Calculated properties

* Na2In2B2P4O16(OH)2 (P21/c): DFT (r2SCAN) electrons per atom (filled shells, B 2p) 1.1, band centre from the valence band top (filled shells, B 2p) -6.32 eV, electrons per atom (filled shells, P 3p) 1.1, band centre from the valence band top (filled shells, P 3p) -4.98 eV, electrons per atom (filled shells, O 2p) 5.0, band centre from the valence band top (filled shells, O 2p) -2.72 eV